Crystal & Case & Method & Remark & Result \\
\hline
H$_2$PO$_4$⁻-induced splitting of Si(OSiH$_3$)$_3$-OH (SiO$_2$ model cluster) at its Si–O bond under aqueous conditions & with 3 extra explicit water molecules and 1 M etchant, via an associative route & ωB97M-V/SMD//B3LYP-D4 & this method missed its lab check & largest free energy barrier at 25 °C measured from the reactants or any preceding minimum 52.1 kJ/mol; log10(k$_{Eyring}$/s⁻¹) per bond at 25 °C with 1 mol/L etchant 3.7; dilute-limit log k at 25 °C (k = second-order Eyring rate constant per bond in M⁻¹ s⁻¹) 3.7 \\
F⁻-promoted Si–Ge bond hydrolysis of the SiGe cluster model Si(GeH$_3$)(OH)$_2$-GeH$_3$ in water & 3 extra explicit H2O, [etchant] = 1 M, direct route, no adduct & PBE0-D3(BJ)/SMD//B3LYP-D4 & this method missed its lab check; ωB97M-V's barriers for Ge and SiGe are far above those from measured etch rates & largest free energy barrier at 25 °C measured from the reactants or any preceding minimum 62.4 kJ/mol; log10(k$_{Eyring}$/s⁻¹) per bond at 25 °C with 1 mol/L etchant 1.9 \\
aqueous-phase reaction of Si(OCH$_2$CH$_3$)$_3$-OCH$_2$CH$_3$ with water that breaks the Si–O bond & alt. to lowest path found, direct mechanism with no adduct intermediate, pure H₂O, 3 additional explicit H₂O & ωB97M-V/SMD//B3LYP-D4 & this method missed its lab check & largest free energy barrier at 25 °C measured from the reactants or any preceding minimum 101.4 kJ/mol \\
aqueous oxidation of the Si-Si bond of SiH2(OH)-SiH2BH3⁻ (a cluster model of boron-doped silicon) by HO2⁻ & stepwise oxidative pathway, 1 M etchant, 3 added explicit waters & PBE0-D3(BJ)/SMD//B3LYP-D4 & this method missed its lab check; continuum solvation is poor at so high a charge & largest free energy barrier at 25 °C measured from the reactants or any preceding minimum 44.1 kJ/mol; log10(k$_{Eyring}$/s⁻¹) per bond at 25 °C with 1 mol/L etchant 5.1 \\
the aqueous cleavage of the Si-O bond of Si(OSiH3)F2-OSiH3 (a cluster model of SiO2) by HCl & 3 further explicit waters, etchant at 1 mol/L, its parts already together, an alternative to the lowest path found, direct path with no adduct & r2SCAN-D4/SMD//B3LYP-D4 & this method missed its lab check & largest free energy barrier at 25 °C measured from the reactants or any preceding minimum 100.5 kJ/mol \\
Si–N bond cleavage in Si(NH$_2$)$_2$(OH)-NH$_2$ (silicon nitride cluster model) via acid hydrolysis with aqueous H$_3$O⁺ & with 3 extra explicit water molecules and 1 M etchant, via an associative route & DLPNO-CCSD(T)/CBS//B3LYP-D4 plus ωB97M-V/SMD solvation & this method missed its lab check; ωB97M-V's Si-N barriers are far below those from measured etch rates & largest free energy barrier at 25 °C measured from the reactants or any preceding minimum 37.4 kJ/mol; log10(k$_{Eyring}$/s⁻¹) per bond at 25 °C with 1 mol/L etchant 6.2 \\
the aqueous oxidation of the Ge-Si bond of GeH3-SiH3 (a cluster model of SiGe) by peracetic acid & 3 further explicit waters, etchant at 1 mol/L, one-step oxidation & r2SCAN-D4/SMD//B3LYP-D4 & this method missed its lab check; ωB97M-V's barriers for Ge and SiGe are far above those from measured etch rates & largest free energy barrier at 25 °C measured from the reactants or any preceding minimum 72.4 kJ/mol; log10(k$_{Eyring}$/s⁻¹) per bond at 25 °C with 1 mol/L etchant 0.1 \\
OH⁻-induced splitting of GeH$_2$(OH)-SnH$_3$ (GeSn model cluster) at its Ge–Sn bond under aqueous conditions & 3 extra explicit H2O, [etchant] = 1 M, direct route, no adduct & ωB97M-V/SMD//B3LYP-D4 & this method missed its lab check & largest free energy barrier at 25 °C measured from the reactants or any preceding minimum 77.1 kJ/mol; log10(k$_{Eyring}$/s⁻¹) per bond at 25 °C with 1 mol/L etchant -0.7; dilute-limit log k at 25 °C (k = second-order Eyring rate constant per bond in M⁻¹ s⁻¹) -0.7 \\
Si(OH)$_2$F-OSi(OH)$_3$ + NH$_2$OH(aq) (Si–O cleavage, attack via the etchant's O, SiO$_2$ cluster model) & explicit solvation by 3 further H2O, 1 mol dm⁻³ etchant, associative mechanism as an alternative to the lowest route found & r2SCAN-D4/SMD//B3LYP-D4 & this method missed its lab check & largest free energy barrier at 25 °C measured from the reactants or any preceding minimum 69.0 kJ/mol \\
cleavage of the Si–O bond in Si(CH$_3$)(OH)$_2$-OSi(OH)$_3$, a molecular model of low-k organosilicate glass, by aqueous HF + H$_3$O⁺ & microsolvated by 3 additional H2O, c(preassociated etchant) = 1 mol/L, competing associative path, not the lowest path found & ωB97M-V/C-PCM//B3LYP-D4 & this method missed its lab check & largest free energy barrier at 25 °C measured from the reactants or any preceding minimum 64.7 kJ/mol \\
the aqueous cleavage of the Si-O bond of Si(OH)3-OSiH3 (a cluster model of SiO2) by NH2O⁻ & 3 further explicit waters, etchant at 1 mol/L, associative path & LC-ωPBE-D3(BJ)/SMD//B3LYP-D4 & this method missed its lab check & largest free energy barrier at 25 °C measured from the reactants or any preceding minimum 62.8 kJ/mol; log10(k$_{Eyring}$/s⁻¹) per bond at 25 °C with 1 mol/L etchant 1.8 \\
Si–O bond-breaking reaction of H$_3$PO$_4$ with the zirconium silicate cluster Si(OH)$_3$-OZr(OH)$_3$ in water & with 3 extra explicit water molecules and 1 M etchant, via an associative route & ωB97M-V/C-PCM//B3LYP-D4 & this method missed its lab check; the metal has fewer neighbors than in many solids, so may react far more easily than its film; the metal may hold too few waters; forms with a further bridge, which can be much lower, were left out & largest free energy barrier at 25 °C measured from the reactants or any preceding minimum 69.3 kJ/mol; log10(k$_{Eyring}$/s⁻¹) per bond at 25 °C with 1 mol/L etchant 0.7 \\